Calculated properties

1. monoclinic HfO2 (space group P21/c), pair made of copper in an interstitial position and strontium replacing hafnium, charge 0, spin 1/2, about C1 symmetry, nucleus: Hf with 7 O at 2.04 to 2.24 Å and 1 Cu at 2.55 Å, 2.55 Å from the atom with the most spin: DD-PBE0 on HSE06 geometries Voronoi atomic spin population ρ -0.006 electrons
2. TiSi (space group Pnma), cadmium diffusion by exchange with a vacancy, substituting for Si, with an Si vacancy partner, cell setting b < c < a, rich conditions bounded by the elemental phases or by spontaneous vacancy formation, other compounds neglected: PBEsol on r²SCAN geometries (remark: the same calculation in r2SCAN missed its lab check; an upper bound; diffusion in real samples may be far faster) Q with thermal equilibrium vacancies (Ti-rich limit) 4.25 eV, Q with thermal equilibrium vacancies (Si-rich limit) 5.96 eV
3. ZrHfO4 (space group Pc), pair made of tantalum replacing hafnium and carbon replacing oxygen, polar orthorhombic phase, Hf and Zr in alternate (001) planes, charge -3, at a 4-fold site of O, C1 symmetry, local vibrational mode: the only one: HSE06 at r²SCAN's lattice (remark: its lab check passed, but had no case like this) harmonic frequency ω 866 cm^-1
4. product complex of the vapor-phase ligand redistribution WH3Cl3 + AlH3 → WH4Cl2 + AlH2Cl, S = 0: ωB97M-V//ωB97X-D3(BJ) (remark: not checked against measurements) H(298 K) − ΣH(free reactants, 298 K) -222.3 kJ/mol
5. beta-Ga2O3 (space group C2/m), arsenic in an interstitial position, net charge +5 e: HSE As–O distance to the 2 nearest O neighbors 1.82 Å, stretching force constant between arsenic and each of its 2 nearest oxygen atoms 11.1 eV/Å², arsenic–oxygen separation for the 3rd to 6th closest neighbouring oxygen atoms 1.85 Å, radial force constant per pair for the 3rd to 6th shortest As–O distances 7.6 eV/Å²
6. sapphire (Al2O3), chromium replacing aluminum, charge -2, spin 5/2, about C3 symmetry, nucleus: O with 4 Al at 1.86 to 1.98 Å, 2.99 Å from the atom with the most spin, mean of 3 alike: HSE spin-up minus spin-down p occupation in the atom's PAW sphere 0.009 electrons
7. wurtzite ZnO (space group P63mc), molybdenum replacing zinc, q = +3, 1 unpaired spin: r²SCAN distance between Mo and its nearest O neighbour 1.80 Å, bond-stretching force constant k between Mo and its nearest O neighbor 23.6 eV/Å², interatomic distance r(Mo–O) to the 2nd through 3rd closest O atoms 1.89 Å, Mo–O stretching force constant for the 2nd to 3rd nearest O atoms 14.0 eV/Å², d(Mo–O) for the 4th nearest O atom 1.98 Å, spring constant along the line from molybdenum to the 4th closest oxygen atom 9.8 eV/Å²
8. OH⁻-mediated Al–As bond scission in the AlAs model cluster Al(OH)2(H2O)-AsH2 in water, extra explicit H2O: 3, etchant: 1 mol/L, reaction type: hydrolysis: r²SCAN-D4/SMD//B3LYP-D4 (remark: this method missed its lab check; in ωB97M-V/SMD it lies below a neighboring minimum, so is no barrier from that side; includes the metal's uptake of water; the metal may hold too few waters) G_rel of the 2nd TS (H transfer, 25 °C, reference: reactants at infinite separation) -74.4 kJ/mol
9. C (space group Fd-3m), Y on C's site, charge +2, spin 3/2, about C3v symmetry, nucleus: C with 4 C at 1.52 to 1.55 Å, 2.21 Å from the atom with the most spin, mean of 3 alike: r²SCAN on HSE06 geometries (remark: the ground state is unsure) Voronoi atomic spin population ρ 0.034 electrons
10. a-InGaZnO4 (cooling rate 3 K/ps), Ga atom (bonded to 5 O; 3.80 Å from the defect) at interstitial H (charge -1; as H on metal; nearest metals In at 1.8 Å, Zn at 2.5 Å, Ga at 2.9 Å, In at 3.1 Å and Ga at 3.1 Å): HSE06 on r²SCAN geometries (remark: such values missed their lab check; a learned potential made the glass; usually not the lowest form at this charge; includes a lasting rearrangement of the glass) ⁷¹Ga quadrupole coupling constant (C_Q) 10.9 MHz
11. transfer of one hydrogen atom from HCOOH* to the surface, leaving HCOO*, on Ir(211) initially covered with 1.6 Cp rings/nm², A = 1.82 nm²: r²SCAN+rVV10//rev-vdW-DF2 (remark: the same calculation in rev-vdW-DF2 missed its lab check on clean surfaces' barriers; the clean surface's cell may differ in width) transition-state energy relative to that on the clean surface, both referenced to the gas phase -0.05 eV
12. amorphous InGaZnO_x (In/Ga/Zn molar ratio 10/1/1), O atom (bonded to 4 In; 3.46 Å from the defect) at interstitial H (charge -1; as H on metal; nearest metals Zn at 1.8 Å, In at 1.9 Å, In at 2.9 Å, In at 3.3 Å and In at 3.4 Å): r²SCAN (remark: such values missed their lab check; a learned potential made the glass; the structure isn't a minimum in HSE06; usually not the lowest form at this charge) NQCC C_Q for ¹⁷O -1.40 MHz, quadrupolar asymmetry parameter η_Q 0.82
13. the aqueous cleavage of the Si-O bond of Si(CH3)(OH)2-OSiH3 (a cluster model of a low-k organosilicate) by acid hydrolysis with H3O⁺, 1 further explicit water, etchant at 1 mol/L, associative path: DLPNO-CCSD(T)/CBS//B3LYP-D4 plus ωB97M-V/SMD solvation (remark: this method missed its lab check; with so few waters the barrier may be far off) ΔG‡ at 25 °C (maximum rise in G from the reactants or any prior minimum) 81.3 kJ/mol, log10 of the per-bond transition state theory rate in s⁻¹ at 25 °C in 1 M etchant -1.4
14. product complex of the vapor-phase ligand redistribution SnH2(CH3)2 + AlH3 → SnH3(CH3) + AlH2(CH3), S = 0: ωB97X-D3(BJ) entropy relative to the separated reactants at 298 K and 1 bar -127.0 J/(mol K), r_Sn–Al (extra reactant–reactant bond) 3.11 Å, bond order (Mayer) of the additional Sn···Al bonding interaction between the reactants 0.20, Hirshfeld charge of the first reactant fragment 0.05 e
15. 4H-SiC (space group P63mc), pair made of a carbon self-interstitial and scandium replacing silicon, 4H polytype, charge -2, spin 1/2, on the quasi-cubic site of Si, about Cs symmetry, nucleus: Sc with 5 C at 2.09 to 2.17 Å, part of the defect, 2.09 Å from the atom with the most spin: r²SCAN on HSE06 geometries (remark: transition-metal guests' couplings missed their lab check) a_iso(⁴⁵Sc) -1.06 MHz, ⁴⁵Sc dipolar hyperfine coupling constant T (A_∥ = a_iso + 2T) 19.6 MHz
16. AlNi (space group Pm-3m), random substitution of aluminum by argon, 2.8 defects per 100 lattice sites, i.e. 6% of the Al sublattice: GGA-PBEsol (remark: many defects may have changed form on relaxing) minimum Ar–Ar nearest-neighbor distance 2.63 Å, closest Ar···Al contact 2.60 Å, closest Ar···Ni contact 2.27 Å, minimum Al–Al nearest-neighbor distance 2.66 Å, closest Al···Ni contact 2.23 Å, minimum Ni–Ni nearest-neighbor distance 2.46 Å
17. N solute at the CSL-matched Cu(111)‖Mo(110) interface, A = 1.11 nm² per solute, coincidence lattice of 10:8 surface meshes, azimuthal rotation 5.3°, Mo strained by 0.3% and -1.7%: GGA-PBEsol (remark: not checked against measurements; an idealized interface, with no sites tried inside the Mo) energy change on moving the solute from an interstitial site in bulk Cu to the most stable segregation site -2.38 eV
18. gaseous Al(CH3S)F2: ωB97X-D3(BJ) μ_tot 2.20 D
19. ScAl2 (space group Fd-3m), freestanding 1.53-nm-thick (111)-oriented thin film, 13-atomic-layer slab, Al-terminated on both sides, unrelaxed spacing of 1.64 Å to the subsurface Sc layer: r²SCAN (remark: not checked against measurements) per-atom excess energy E_exc vs. bulk (0 K, extra atoms vs. Al metal) 0.144 eV per atom, 0 K surface excess energy per nominal area with a metallic Al reservoir for off-stoichiometric atoms 0.98 J m⁻²
20. a 2-atom Nb cluster on bare NiSi(010), in the setting Pnma, whose b is the shortest axis, lowest form found, including any reaction with the surface: r²SCAN+rVV10 (remark: it reacts with the surface, and a lower structure may well be missing; the thin slab distorts; the surface is metastable, as it has a lower form) shortest Nb-Nb internuclear distance in the cluster 2.88 Å, shortest interatomic distance to Ni in the surface 2.51 Å, Σq_Bader over the cluster atoms 1.84 e, cluster-projected net spin moment, Hirshfeld scheme 0.0 Bohr magnetons, adhesion energy of the cluster to the support, without cluster relaxation energy (positive = attractive) 11.75 eV
21. SiH3SiH2SiH2 adsorbed on the O-precovered (12.9 nm⁻²), Si-terminated (112) surface of tetragonal WSi2, A = 1.24 nm²: rev-vdW-DF2 (remark: this method missed its lab check on clean surfaces; the surface itself rearranges; may include a further rebuilding of the surface) formation energy ΔE_f with respect to gaseous SiH4 and H2 -0.50 eV, ΔΔE_ads vs. clean surface (positive = weaker binding) 0.57 eV
22. H/Si(111) at a coverage of one H on every top-layer Si atom, etch step (*Si)3SiH + Br(g) → (*Si)3Si• + HBr(g) (Br• taking H), in-plane cell area of 1.15 nm²: RPBE//r²SCAN+rVV10 (remark: not checked against measurements; the product is barely a minimum; without the halogen atom's spin-orbit coupling) reaction energy ΔE_r (free reactants to adsorbed products, desorption excluded) -0.60 eV
23. c-BN, pair made of magnesium replacing boron and carbon replacing nitrogen, most favourable atomic arrangement for each defect charge: HSE (remark: not checked against measurements) defect level E(+1/0) − E_v, hydrostatic strain with ΔV/V₀ = -1.5% 0.019 eV, defect level E(+1/0) − E_v, hydrostatic strain with ΔV/V₀ = +1.5% 0.088 eV, defect level (+1/0) above E_v with +2% biaxial strain in the (001) plane, in the energetically preferred orientation 0.120 eV, ε(+1/0) − E_VBM for the lowest-energy orientation under [110] uniaxial stress at -1% strain 0.074 eV, ε(+1/0) − E_VBM for the lowest-energy orientation under [110] uniaxial stress at +1% strain 0.091 eV
24. PbTiO3(001) thin-film capacitor (polar tetragonal P4mm phase) with VN(001) electrodes at zero bias (short circuit), 16 cation planes thick, ending in TiO2 below and PbO above, rock-salt VN strained to fit the film, abrupt single-domain model, at the top electrode: PBEsol with a finer k-mesh on r²SCAN+rVV10 geometries (remark: the same calculation in r2SCAN+rVV10 missed its lab check; the electrode is strained by up to 5.3%; sensitive to spin; carriers spilled into the film in r2SCAN+rVV10, so barriers and fields reflect a pinned band edge, not the interface; electrons in the film probably pin an interface's barrier; sensitive to the k-mesh; includes any change in the interface's bonding) Δφ_Bn on switching P from pointing toward the electrode to pointing away from it -0.06 eV
25. Si0.5Ge0.5(100)(2×1) with two H per dimer (one on each atom), etch step (*Ge)2(*SiH)Ge• + SF4(g) → (*Ge)2(*SiH)GeF + SF3(g) (the dangling bond taking F from SF4), in-plane cell area of 1.22 nm²: HSE06-D3(BJ)//r²SCAN+rVV10 (remark: a structure isn't fully relaxed; its k-points omit Γ, so the gap may be too wide; one random arrangement of the alloy) computed post-step slab gap (thin slab, incl. surface states, free of gaseous products) 2.04 eV, position of the slab's highest occupied electronic level after the step and loss of any gaseous product (vacuum level set to zero) -5.59 eV, lowest unoccupied orbital energy ε_LUMO of the slab relative to E_vac (post-step, any volatile product removed) -3.55 eV
26. gaseous La(NH2)(NEtMe)2, name: amidobis(ethylmethylamido)lanthanum: binary-encounter-Bethe (BEB) theory on Hartree-Fock orbitals with an ωB97M-V threshold (remark: not checked against measurements) electron-impact TICS at 50 eV 27.6 Å², electron-impact TICS at 70 eV 29.3 Å², electron-impact TICS at 100 eV 28.5 Å², electron-impact TICS at 200 eV 22.6 Å², electron-impact TICS at 500 eV 13.2 Å², electron-impact TICS at 1000 eV 8.00 Å²
27. CH2OH coadsorbed with EtCp on Ru(10-15) (EtCp preadsorbed at 1.8 nm⁻²), A = 1.69 nm²: RPBE//rev-vdW-DF2 (remark: the same calculation in rev-vdW-DF2 missed its lab check on clean surfaces) energy of formation from CH4(g), H2O(g) and H2(g) 1.54 eV
28. CH3-precovered Rh(211) (7.5 CH3 per nm²) with adsorbed RhCl(CO)2, A = 1.07 nm²: rev-vdW-DF2 (remark: the layer rearranges into a higher form than its reference, and a lower one may exist) shortest Rh-Rh bond length at the adsorbate/surface interface 2.59 Å, shortest interfacial C–Rh bond, adsorbate C to surface Rh 2.00 Å, shortest interfacial Cl–Rh bond, adsorbate Cl to surface Rh 2.42 Å, maximum Rh-C bond length within the adsorbate 1.98 Å, r(C–O) within the adsorbate 1.18 Å, r(Rh–Cl) within the adsorbate 2.40 Å
29. bixbyite Y2O3, pair made of zirconium replacing yttrium and germanium replacing yttrium, charge +1, spin 1/2, on the Y site with 6 O at a mean 2.28 Å and the Y site with 6 O at a mean 2.28 Å, about C1 symmetry, nucleus: O with 1 Zr at 2.00 Å and 2 Y at 2.21 to 2.30 Å, 3.04 Å from the atom with the most spin: HSE (remark: this charge is never the stable one) a_iso(¹⁷O) -29.8 MHz, ¹⁷O dipolar hyperfine coupling T (A∥ = a_iso + 2T) -5.83 MHz, Voronoi atomic spin population ρ 0.053 electrons, site-projected net spin of s character (PAW sphere) 0.004 electrons, spin-up minus spin-down p occupation in the atom's PAW sphere 0.028 electrons
30. amorphous InZnO_x (In/Zn = 1/2), O atom (bonded to 5 Zn at 1.93 to 2.16 Å), defect-free, melt-quenched sample 4: LAK on r²SCAN geometries (remark: such values missed their lab check; a learned potential made the glass) NQCC C_Q for ¹⁷O 2.84 MHz
31. dissociation of adsorbed SiF3CH3 into SiF2CH3* and F* on Si-terminated Mo5Si3(110): rev-vdW-DF2 length of the breaking Si-F bond in the transition state 1.81 Å, imaginary frequency of the transition state (magnitude, rigid slab) 61 cm^-1, net atomic Bader charges summed over the adsorbate in the transition state -0.35 e, ΔZPE‡ (forward) -0.03 eV
32. SiHOCH(CH3)2 adsorbed on Ti5Si3(0001) exposing both Si and Ti atoms: r²SCAN+rVV10//rev-vdW-DF2 (remark: the same calculation in rev-vdW-DF2 missed its lab check; run without spin, with rev-vdW-DF2's change with spin added; the program warned about an electronic state) formation energy w.r.t. CH4(g) + H2O(g) + SiH4(g) + H2(g) -0.41 eV